Calculated properties

- a-InGaZnO (In:Ga:Zn = 5:1:6), Ga atom (bonded to 4 O at 1.81 to 1.87 Å), pristine structure from quench run 1: r2SCAN with semicore states (remark: such values missed their lab check; a learned potential made the glass; the sign means little, as η is near 1) C_Q(⁷¹Ga) -13.6 MHz
- zinc-blende SiGe (F-43m), vacancy of Ge next to a vacancy of Si, an ordered alloy, charge +1, spin 1/2, about Cs symmetry, nucleus: Ge with 4 Si at 2.38 to 2.44 Å, 5.97 Å from the atom with the most spin, mean of 2 alike: r2SCAN on HSE06 geometries spin-up minus spin-down electron count in the atom's Voronoi cell 0.022 electrons